Simulation summary

When SnIn2MgO6 (No. 146) is calculated with r2SCAN meta-GGA (remark: signs depend on the cell's orientation), the Pockels tensor component r13 is -1.31 pm/V, the Pockels tensor component r33 is -0.65 pm/V, the Pockels tensor component r11 is -0.56 pm/V, the Pockels tensor component r22 is -0.28 pm/V, the Pockels tensor component r51 is -0.03 pm/V and the Pockels tensor component r41 is -0.01 pm/V.
We ran r2SCAN + spin-orbit coupling on orthorhombic SnS (No. 62) (remark: The undoped crystal's own electrons and holes change the coefficient by 10 μV/K or more up to 10¹⁸ per cm³ at 600 K and up to 10¹⁹ at 900 K, and the second set's often at heavier doping and lower temperature too. Those values hang on the gap, and on giving electrons and holes the same relaxation time. r2SCAN usually makes a gap too narrow. HSE06 gives these bands a gap of 0.66 eV) and found that its number density of carriers of each sign without doping at 300 K is 7.8e+14 cm^-3, its number density of carriers of each sign without doping at 600 K is 2.2e+17 cm^-3 and its number density of carriers of each sign without doping at 900 K is 2e+18 cm^-3.
We ran r2SCAN meta-GGA on CoSF (No. 10) (at 600 K) and found that its median phonon MFP for thermal transport is 7.5 nm, its κ-weighted median phonon speed is 3.2 km s⁻¹ and its median lifetime of heat-carrying phonons is 2.5 ps.
We ran r2SCAN meta-GGA on Sn2ClF3 (P213) and found that its phonon cutoff frequency is 461 1/cm, its highest LO phonon frequency at Γ is 461 1/cm, its phonon band center is 184 1/cm, its equivalent Debye temperature for the first phonon frequency moment is 353 K, its largest gap in the vibrational density of states (VDOS) is 44 1/cm and its zero-point energy correction is 34.2 meV per atom.